Simulation summary

HSE06 predicts that a (100)-oriented surface of cubic Ba$_{6}$ZrO$_{8}$ [No. 225] (terminated by Ba$_{2}$ZrO$_{4}$ over O, from the bulk band edges) has an EA of 0.64 eV.
r2SCAN gives F migration by the vacancy mechanism in In2O3 [Ia-3] (bixbyite, on O's site, paired with a vacancy of O, charge +1) (remark: r2SCAN's barrier changed by -0.48 eV from the smaller supercell to the larger, so it may not be converged in the cell's size; The final single points moved r2SCAN's barrier by +0.17 eV, so it depends on the k-points, or on which electronic state a run finds; At the lowest form or the saddle a carrier is only weakly bound, and spreads over much of the supercell) a ΔE$_{m}$ for 3D migration of 1.38 eV and a highest transition state energy for dopant hopping of 1.07 eV.